Simulation summary

We ran HISS on SnPb3STe2Se (Pm) (remark: doubtful: it includes the strain energy of another functional's geometry) and found that its mixing enthalpy with respect to Pmm2 SnPb3STe3 and Pmm2 SnPb3SSe3 is 0.446 meV atom⁻¹.